Computed values

formula & space group & functional & remark & energy of mixing from Cs2InBiI6 and Rb2InBiI6 in the Fm-3m structure [meV/atom] \\
\hline
CsRbInBiI6 & F-43m & GGA-PBEsol & doubtful: the cell and its end members may not have kept one structure & 0.007 \\